First-principles data

Formula & Space group & Case & Method & Remark & Result \\
\hline
Ca2SnGeF8 & P4mm & on the lattice of Sr2SnGeF8 & r2SCAN+rVV10 & doubtful & reciprocal of the direction-averaged inverse hole effective mass 3.907 m_e \\
zinc chloride (ZnCl₂) & - & two-dimensional crystal & revPBE+D3(BJ) & - & conduction band minimum below the vacuum level 3.06 eV \\
Na₃AgS₂ & Ibam & under biaxial strain of +0.5% in the (001) plane & RPBE & doubtful & reciprocal of the direction-averaged inverse hole effective mass 1.481 m_e \\
Fe₂PtPd & P4/mmm & - & MACE-MPA-0 (machine-learned potential) & - & lowest ω_opt(Γ) (< 0 if imaginary) 87.56 cm⁻¹ \\